Calculated properties

hexagonal La2O3, nitrogen atom occupying an oxygen lattice site (N_O), in its lowest form at each charge | DFT-r2SCAN (remark: not checked against measurements) | relaxation volume for q = -1, E_F at the VBM 2.6 Å^3 | Ω_rel for q = -1 with E_F at the conduction-band minimum 2.4 Å^3 | biaxial strain coefficient of the formation energy ((001) plane, tensile strain positive) in charge state -1, Fermi energy at the valence-band maximum -91 meV/% | ∂E_form/∂ε for [100] uniaxial loading with free lateral relaxation, tensile strain positive, charge -1, Fermi energy at the VBM -17 meV/%
β-Si3N4 (P63/m), C on Si's site, in its lowest form at each charge | DFT-r2SCAN (remark: not checked against measurements) | relaxation volume for q = +1, E_F at the VBM -4.8 Å^3 | Ω_rel for q = +1 with E_F at the conduction-band minimum -2.5 Å^3